crystal & space group & case & theory & remark & result & observed \\
\hline
CoNi$_{3}$Si$_{8}$ & Cmmm & +0.5% biaxial strain parallel to (001) & WC & - & density of electronic states g(E) within roughly 0.4 eV on either side of the Fermi level 0.204 states/eV per atom; strain energy 0.635 meV atom⁻¹; average in-plane normal stress (+ tensile, − compressive) 1.510 GPa & - \\
TiMo2ReS8 & Pmm2 & - & r2SCAN+SOC & - & density of electronic states g(E) within roughly 0.4 eV on either side of the Fermi level 0.397 states/eV per atom & - \\
Al$_{5}$BN$_{3}$P$_{3}$ & Cm & at 3 GPa & DFT-LDA & - & density of electronic states g(E) within roughly 0.4 eV on either side of the Fermi level 0.053 states/eV per atom & - \\
FeSi$_{2}$ & Fmmm & - & RPBE & - & density of electronic states g(E) within roughly 0.4 eV on either side of the Fermi level 0.422 states/eV per atom; maximum spin magnetic moment on a single atom 1.036 μB & - \\
In$_{3}$Na$_{5}$O$_{4}$ & Pmm2 & - & TPSS & - & density of electronic states g(E) within roughly 0.4 eV on either side of the Fermi level 0.132 states/eV per atom & - \\
spinel CoNi2S4 & Fd-3m & -1.2% biaxial strain in the (001) plane & GGA-PBEsol & - & density of electronic states g(E) within roughly 0.4 eV on either side of the Fermi level 0.498 states/eV per atom; strain energy 3.508 meV atom⁻¹; average in-plane normal stress (+ tensile, − compressive) -3.376 GPa & - \\
SnWS$_{3}$Se & Ima2 & - & GGA-PBEsol & - & density of electronic states g(E) within roughly 0.4 eV on either side of the Fermi level 0.386 states/eV per atom & - \\
γ-Co$_{2}$SiO$_{4}$ & - & +2.4% biaxial strain parallel to (110) & AM05 & - & density of electronic states g(E) within roughly 0.4 eV on either side of the Fermi level 0.589 states/eV per atom; spin polarisation in the vicinity of the Fermi level -97.34 %; maximum spin magnetic moment on a single atom 2.591 μB & unstrained Co2SiO4 (olivine, Pnma): ordered moment = 3.3 μB (for Co, neutron diffraction) \\
La$_{2}$Zn$_{17}$ & R$\bar{3}$m & uniaxial strain ε = +1.5% along [1$\bar{1}$00] & GGA-PBE & - & density of electronic states g(E) within roughly 0.4 eV on either side of the Fermi level 0.278 states/eV per atom; strain energy 1.234 meV atom⁻¹; σ (uniaxial, tension positive) 1.803 GPa & - \\
MoCu$_{5}$ & P6$_{3}$22 & - & GGA-PBEsol & doubtful: the average over energy may be far from the value at the Fermi level itself, and can even change the other way & density of electronic states g(E) within roughly 0.4 eV on either side of the Fermi level 0.766 states/eV per atom & - \\
Ti$_{7}$Cu$_{3}$Al$_{4}$ & P4mm & - & GGA-PBE & - & density of electronic states g(E) within roughly 0.4 eV on either side of the Fermi level 0.979 states/eV per atom; spin polarisation in the vicinity of the Fermi level 0.83 % & - \\
WMo2ReS8 & Cm, #8 & uniaxial strain ∥ [010]: -1.5% & GFN1-xTB (tight binding) & doubtful: it relaxed to a cell whose proportions differ from the given one's by over 8% & density of electronic states g(E) within roughly 0.4 eV on either side of the Fermi level 0.222 states/eV per atom; strain energy 1.472 meV atom⁻¹; σ (uniaxial, tension positive) -1.778 GPa & - \\